{"formula": "the 180° domain wall on (100) in tetragonal KNbO3", "case": "at -3% biaxial strain across the polar axis", "xc": "r²SCAN", "remark": "the same calculation in r2SCAN+rVV10 missed its lab check", "wall width 2ξ of a tanh profile [Å]": 2.0}
{"formula": "the 180° domain wall on (100) in tetragonal PbTiO3", "case": "at -2% biaxial strain across the polar axis", "xc": "r2SCAN+rVV10", "remark": "this method missed its lab check", "wall width 2ξ of a tanh profile [Å]": 2.3}
{"formula": "the 180° domain wall on (10-10) in R3c LiNbO3", "case": "the X wall, at +3% biaxial strain across the polar axis", "xc": "PBEsol", "wall width 2ξ of a tanh profile [Å]": 2.3}
{"formula": "(110) 180° domain wall in tetragonal BaTiO3", "case": "with a and b clamped to SrTiO3", "xc": "PBEsol", "remark": "the same calculation in r2SCAN+rVV10 missed its lab check", "wall width 2ξ of a tanh profile [Å]": 3.1}